tetragonal TaHfO4 (I41/a, No. 88) was studied in revPBE (remark: doubtful: it includes the strain energy of another functional's geometry), where its energy per atom referenced to the R-3m structure equals -21.56 meV/atom.
hexagonal SiGe (P63/mmc, No. 194) was studied in RPBE (remark: doubtful: it includes the strain energy of another functional's geometry), where its energy per atom referenced to the R-3m structure equals 348.5 meV/atom.
Within DFT (LDA), hexagonal Ni3Co (P63/mmc, No. 194) (remark: doubtful: it includes the strain energy of another functional's geometry) is found to have an energy per atom referenced to the R-3m structure of 26.97 meV/atom.
Within rigid-ion Morse (force field), tetragonal ZnMg3O4 (P4/mmm, No. 123) is found to have an energy per atom referenced to the R-3m structure of 1.00 meV/atom.